Computed values

Within r2SCAN, K3Tl3SnO8 (R-3m) is found to have a mean Bader charge (K) of 0.84 e, a mean Bader charge (Tl) of 1.54 e, a mean Bader charge (Sn) of 2.45 e and a mean Bader charge (O) of -1.20 e.

Within r2SCAN, Ni5In3 (Cmmm) is found to have a states at the Fermi level per eV per atom of its element (Ni 3d) of 0.73, a states at the Fermi level per eV per atom of its element (In 5s) of 0.040 and a states at the Fermi level per eV per atom of its element (In 5p) of 0.29.

UMn2Si2 (I4/mmm) was studied in r2SCAN, where its theoretical band gap with spin-orbit coupling equals 0.00 eV.

Within r2SCAN+rVV10, K3WS4 (Pnma) is found to have a mean Bader charge (K) of 0.83 e, a mean Bader charge (W) of 1.65 e and a mean Bader charge (S) of -1.03 e.

Be2TeSe (I-42d) was studied in r2SCAN, where its mean Bader charge (Be) equals 1.60 e, its mean Bader charge (Te) equals -1.53 e and its mean Bader charge (Se) equals -1.66 e.

NbRuPt2 (P4/mmm) was studied in r2SCAN, where its bulk modulus equals 286 GPa.

Y6RhSn2 (P-62m) was studied in r2SCAN, where its volume equals 27.7 Å³ per atom.

Within r2SCAN, MgCu5Au7 (Imm2) is found to have an absorption of a small sphere in water (400 to 700 nm) of 25 μm²/μm³ and an absorption of a small sphere in water (700 to 1350 nm) of 2.2 μm²/μm³.

Within r2SCAN, Ba4In3Ga (Pmm2) is found to have an electrons per atom (filled shells, Ga 4s) of 1.5, a band centre from the Fermi level (filled shells, Ga 4s) of -5.59 eV, an electrons per atom (filled shells, Ga 4p) of 2.7 and a band centre from the Fermi level (filled shells, Ga 4p) of -1.29 eV.

LiP4N7 (C2/c) was studied in r2SCAN, where its nearest neighbours (P–N) equals 1.57 Å and its nearest neighbours (Li–N) equals 2.14 Å.

Tl4ZrS4 (P-1) was studied in r2SCAN+rVV10 shifted to the HSE06 gap, where its theoretical onset above band gap equals 0.23 eV, its onset of direct absorption at 10 per μm equals 2.59 eV, its direct absorption at 589 nm equals 0.00 per μm and its efficiency of an ideal solar cell 0.5 μm thick by direct absorption equals 15.1 %.

Within r2SCAN+U, FeIn2TeO8 (Cmmm) is found to have a magnetic moment of 0.00 μB per atom.

C6H2CaO4S (Pbcm) was studied in r2SCAN+rVV10, where its electrons per atom (filled shells, S 3p) equals 3.7 and its band centre from the valence band top (filled shells, S 3p) equals -3.02 eV.

Y3Ni2Rh7 (R-3m) was studied in r2SCAN, where its nearest neighbours (Ni–Rh) equals 2.50 Å, its nearest neighbours (Rh–Rh) equals 2.60 Å, its nearest neighbours (Y–Ni) equals 3.01 Å and its nearest neighbours (Y–Rh) equals 3.01 Å.

Sr3Pd7Ag2 (R-3m) was studied in r2SCAN, where its states at the Fermi level equals 0.35 per eV per atom.

ZnInGaSe4 (I-4) was studied in r2SCAN+SOC, where its valence split off energy equals 0.37 eV, its valence spin splitting equals 0.00 meV, its valence spin splitting coefficient α equals 0.06 eV Å, its conduction spin splitting equals 0.00 meV and its conduction spin splitting coefficient α equals 0.07 eV Å.